SiCl3 adsorbed on Mo(321) | rev-vdW-DF2 (remark: some starts fell apart, so it may be short-lived) | shortest Cl–Mo bond length between adsorbate and surface: 2.55 angstrom | longest Cl–Si bond in the adsorbed species: 2.48 angstrom
bare (0001) face of ruthenium, reaction AcOH → OAc* + H* (by O-H scission; AcOH = acetic acid), cell footprint 1.01 nm², gas pressure set to 10 Pa | transition-state theory on rev-vdW-DF2//r2SCAN+rVV10 (remark: this method missed its lab check on sticking probabilities; with estimated vibrations) | Arrhenius activation energy of the reaction from the adsorbed state at 250 °C: 0.26 eV | lg(k/s⁻¹) for the reaction starting from the adsorbed state, 250 °C: 10.4 | log10 of the rate constant of the reverse reaction in s⁻¹ at 250 °C: 1.5 | log10 of the probability of reaction per gas-surface collision at 250 °C: 0.0
clean TiN(100) surface, ordered monolayer of the carboxylic acid C13H10O2 (R-COOH → RCOO* + ½ H2, R = biphenyl-4-yl), molecules packed at 3.74 per nm², 1 to a cell | rev-vdW-DF2 (remark: not checked against measurements) | per-molecule reaction energy ΔE_r (from the uncoated surface and gaseous reactant, ΔE_r < 0 favorable): -2.86 eV | ΔE_rxn per unit area (vs uncoated surface + gas, negative if exothermic): -10.7 eV/nm² | substrate work function before coating: 3.20 eV
alpha-quartz SiO2 (space group P3221), zirconium at the silicon position (ZrSi), net spin moment: 0 μB for charge 0, 1 μB for charge -1 | HSE06 (remark: the same atoms are lower as another defect) | mass-weighted lattice relaxation ΔQ between the 0 and -1 charge states: 4.61 amu^½ Å | ΔR_max between charge states 0 and -1: 0.52 angstrom
sublimation 1/2 Ta2(OiPr)8(OMe)2(s) → TaC13H31O5(g), molecular crystal in the P-1 structure, primitive cell of 1 formula unit | r2SCAN-D4//rev-vdW-DF2 (remark: the same calculation in rev-vdW-DF2 missed its lab check on differences between like compounds) | ΔE_sub (static, no vibrations): 140.4 kJ mol⁻¹ | molar sublimation enthalpy Δ_subH_m(298 K): 136.2 kJ mol⁻¹
amorphous InGaZnO4 cooled from the melt at 270 K/ps, In atom (bonded to 6 O at 2.06 to 2.35 Å), pristine, quenched model 2 | r2SCAN (remark: such values missed their lab check, which had only other elements; a learned potential made the glass) | indium-115 quadrupolar coupling C_Q: -240 MHz | asymmetry parameter η of the electric field gradient tensor: 0.81
a-InZnO (In:Zn = 1:3), O atom (bonded to 1 In and 3 Zn; 3.90 Å from the defect) at interstitial H (charge -1; as a hydroxyl; nearest metals In at 2.3 Å, Zn at 2.4 Å, Zn at 2.6 Å, In at 2.7 Å and Zn at 2.7 Å) | HSE06 on r2SCAN geometries (remark: such values missed their lab check; a learned potential made the glass; it may ionize in a larger cell; metals trap two of the electrons, and in HSE06 such forms are almost never as stable as charge +1) | NQCC C_Q for ¹⁷O: -1.14 MHz
prereaction complex for the insertion SiH3N(CH3)2(g) + SiF2(g) → CH3N(CH3)SiH2SiHF2(g), 2S+1 = 1 | r2SCAN-D4//ωB97X-D3(BJ) (remark: not checked against measurements) | ΔH_298 with respect to the isolated reactants: -77.3 kJ mol⁻¹
a free-standing (010) film of 6 cation layers cut from monoclinic (P21/c) HfO2, with 1 NH3 taken up on each face per 26 Å² cell | HSE06 on r2SCAN+rVV10 geometries (remark: not checked against measurements; sensitive to the arrangement of H; the k-mesh can miss a band edge) | depth of the bulk conduction band minimum below the mean vacuum level of the two faces: 1.71 eV
shorted MIM structure with rhodium-terminated RhAl(001) plates and a (001)-oriented P4mm BaTiO3 insulator, 16 cation planes thick, ending in TiO2 below and BaO above, CsCl-type RhAl strained to fit the film, abrupt single-domain model, polarized toward the top interface, reached by spontaneous reversal from the opposite polarity | LDA on r2SCAN+rVV10 geometries (remark: the same calculation in HSE06 missed its lab check; the electrode is strained by up to 5.7%; a band edge may be pinned at the Fermi level) | electron Schottky barrier height with polarization pointing away from the interface: 0.19 eV | electron Schottky barrier height with polarization pointing toward the interface: 0.33 eV | Schottky barrier for holes Φ_Bp (P away from the contact): 1.59 eV | hole barrier Φ_h at the interface with positive bound polarization charge: 1.45 eV
organosilicate glass (SiCOH) with two methyl groups to three Si (modelled as Si27C18O45H54), reaction Si-CH3 + HF → Si-F + CH4 of one molecule with one Si-CH3 bond, lowest found in a search over such bonds | rev-vdW-DF2 on r2SCAN+rVV10 geometries (remark: the same calculation in r2SCAN+rVV10 missed its lab check on reaction energies; the glass is a bond-switching model) | reaction energy E_rxn (w.r.t. the isolated molecule and bare glass, by-product outgassed, negative if downhill): -1.59 eV
Si0.5Ge0.5(100), with OH on each dimer's Si and H on its Ge, on alternate sides of the row, after replacing 0.8 OH per nm² by Cl, 1.23 nm² cell | r2SCAN+rVV10 (remark: one random arrangement of the alloy; this method missed its lab check on level shifts) | change in vacuum level on surface modification, aligned to the potential in the slab interior: 0.54 eV
Si–O bond-breaking reaction of the OH⁻ anion with the zirconium silicate cluster Si(OH)3-OZr(OH)3 in water, 3 extra explicit H2O, [etchant] = 1 M, associative pathway | ωB97M-V/C-PCM//B3LYP-D4 (remark: this method missed its lab check; the change with temperature is unreliable; the metal has fewer neighbors than in many solids, so may react far more easily than its film; the metal may hold too few waters; forms with a further bridge, which can be much lower, were left out) | log10 of the per-bond transition state theory rate in s⁻¹ at 80 °C in 1 M etchant: 0.6
glassy Hf2Si2O5N2, reaction Hf-N + HF → Hf-F + H-N of one molecule with one Hf-N bond, for cleavage of one typical Hf–N bond of length 2.22 Å, Hf center bound to 3 O and 4 N, departing N bound to 4 Hf, angles at N of 94°, 112° and 113° to the bond | r2SCAN+rVV10 (remark: a learned potential made the glass; other bonds change too; the molecule splits at another bond first; the attacked bond doesn't fully break) | change in zero-point energy on reaction (from the free molecule and the empty glass): 0.08 eV
process SiF2(GeH3)2 + H2O2 → SiF2(GeH3)(OGeH3) + H2O in the aqueous phase, 1 mol dm⁻³ in pure water, undissociated forms, no explicit solvent | ωB97M-V/SMD//B3LYP-D4 (remark: checked against only a few measurements) | free energy of reaction ΔG_r (T = 25 °C): -476.2 kJ mol⁻¹ | electronic reaction energy: -493.1 kJ mol⁻¹
an extra Mg atom in amorphous Al3O3N, Fermi level at mid-gap | r2SCAN (remark: not checked against measurements; a learned potential made the glass) | thermodynamically stable charge state: 2 e
adsorbate-free Rh (111) facet, Cl atom (bonded to 3 Rh of the surface) of the adsorbed product of the step MoO2Cl2 → MoO2Cl* + Cl*, coverage = 1.01/nm2 | RPBE ΔSCF on r2SCAN+rVV10 geometries (remark: its lab check passed, but had no case like this; the product may have lower forms) | E_B(Cl 2p3/2) (E_F = 0, calibrated to one experimental line): 198.59 eV
amorphous WO3, OH coverage 4.1 nm⁻² (native WOx model), reaction O-[C5H13O2Si]* + Hf(NMe2)4 → O-Hf(NMe2)3* + [C5H13O2Si]NMe2 (Hf(NMe2)4 = tetrakis(dimethylamido)hafnium) at a full inhibitor layer of trimethoxy(propyl)silane (bound by Si(nPr)(OMe)3 + H* → SiC5H13O2* + CH4O; 2.0 per nm²), cell footprint 1.46 nm², gas pressure set to 10 Pa | transition-state theory on optB88-vdW//r2SCAN+rVV10 (remark: not checked against measurements; from a constrained structure, not a true saddle; its electronic state is in doubt; one patch of a glass that a learned potential made; with estimated vibrations) | lg(k/s⁻¹) for the reaction starting from the adsorbed state, 250 °C: -8.4
a Si dangling bond (backed by two C and one N) near the interface of nitrided SiO2 on 4H-SiC(11-20), 0.6 Å into the 4H-SiC from interface 2, total charge +1, reaction: Si-H + H on an anion → bare Si + H2 | HISS + transition-state theory with a kT/h prefactor (remark: one path at one site in one model; the reactants have a lower arrangement; the same calculation in HSE06 missed its lab check) | log10 k_f (k_f in s⁻¹, ZPE-corrected) at 125 °C: 5.0 | log10 k_f (k_f in s⁻¹, ZPE-corrected) at 400 °C: 8.5
otherwise H-covered 4H-SiC(000-1) with bilayer steps, reaction GeH4(g) → GeH3* + H* (dissociative adsorption; GeH3 goes to the C atom and H to the Si atom) at an atom of a step's edge and a top atom bonded to it (bare Si and bare C), 2.62 nm² cell | RPBE//r2SCAN+rVV10 (remark: r2SCAN+rVV10 missed its lab check on barriers) | activation energy from the adsorbed state: 0.33 eV | apparent barrier referenced to separated reactants: 0.51 eV | ΔE‡_rev: 2.60 eV | overall activation energy, largest rise from any state to a later one: 0.51 eV
[BiCl(H2O)7]²⁺ = [BiCl(OH)(H2O)4]⁺ + 2 H2O + H⁺ (aqueous) | ωB97M-V/SMD//B3LYP-D4 with 12 explicit outer waters plus a DLPNO-CCSD(T) correction found without them (remark: the same calculation in ωB97M-V/SMD missed its lab check; the method's mean absolute error on like measurements is 1.9 log units) | negative base-10 logarithm of the acid dissociation constant at 25 °C: 0.7
a-Si3N4 slab terminated by NH2 (4.3 nm⁻²) and NH (4.3 nm⁻²), reaction [C6H4S]H* + RuO4 → [C6H4S]ORuO2(OH)* at a full inhibitor layer of benzenethiol (bound by PhSH + NH2* → C6H5S* + NH3; 3.4 per nm²), less one molecule per cell,, surface cell area 1.16 nm² | HSE06-D3(BJ)//r2SCAN+rVV10 (remark: not checked against measurements; from a constrained structure, not a true saddle; its edge-sharing tetrahedra may be unusually reactive; one patch of a glass that a learned potential made; the slab has a lower form; the true top may be higher) | transition-state energy referenced to the reactants at infinite separation: 0.32 eV | activation barrier from the adsorbed state: 0.87 eV
water attack on the SiN_x model cluster Si(NH2)(OH)2-N(SiH3)2 in the aqueous phase with rupture of the Si–N bond, neat H₂O, associative path, 3 added explicit H₂O | PBE0-D3(BJ)/SMD//B3LYP-D4 (remark: this method missed its lab check; ωB97M-V's Si-N barriers are far below those from measured etch rates) | effective activation Gibbs energy at 25 °C (maximum rise above the lowest preceding minimum, reactants included): 54.1 kJ mol⁻¹ | log10(k_Eyring/s⁻¹) per bond at 25 °C in pure water: 3.3
Mo(CO)⁺ + NO + 2e⁻ channel in electron ionization of gas-phase Mo(CO)(NO) | PBE0-D3(BJ)//ωB97X-D3(BJ) (remark: not checked against measurements; a ground state's spin is unsure) | 0 K thermochemical threshold energy: 9.35 eV